With r2SCAN molecular dynamics, we obtain for the recoil ejection of OH from the surface of 4H-SiC(0001), with one OH on each top Si atom (kick along the outward normal to the group OH as a whole, which has 1 O-Si bond to the surface and whose O lies 0.41 Å below the highest atom, 0.98 nm² cell at 0 K, one trajectory after a recoil of 6.957 eV) a kinetic energy of the OH along the normal (at 6.34 fs) of 5.21 eV, a kinetic energy of the OH along the normal (at 13.87 fs) of 3.32 eV, a kinetic energy of the OH along the normal (at 22.73 fs) of 2.12 eV, a kinetic energy of the OH along the normal (at 33.23 fs) of 1.51 eV, a kinetic energy of the OH along the normal (at 46.73 fs) of 1.14 eV and a kinetic energy of the OH along the normal (at 61.73 fs) of 0.97 eV.
Calculations on the recoil ejection of OH from the surface of (0001)-oriented beta-Si3N4 with 6.0 OH plus 6.0 NH per nm² of surface (kick along the outward normal to the group OH as a whole, which has 1 O-Si bond to the surface and whose O is outermost, 1.50 nm² cell at 0 K, one trajectory after a recoil of 7.048 eV) with r2SCAN molecular dynamics yield a kinetic energy of the OH along the normal (at 6.14 fs) of 5.54 eV, a kinetic energy of the OH along the normal (at 12.84 fs) of 3.63 eV, a kinetic energy of the OH along the normal (at 22.07 fs) of 1.97 eV, a kinetic energy of the OH along the normal (at 35.57 fs) of 0.99 eV and a kinetic energy of the OH along the normal (at 52.07 fs) of 0.63 eV.